Calculated properties

crystal & space group & method & result \\
\hline
Sc$_{5}$Ta$_{3}$B$_{4}$C$_{6}$ & P3m1 & DFT (r2SCAN) & shear elastic modulus 175 GPa; Young's modulus E 415 GPa \\
CuAlGeSiP$_{4}$ & Pc & DFT (r2SCAN) & formation energy -0.34 eV per atom \\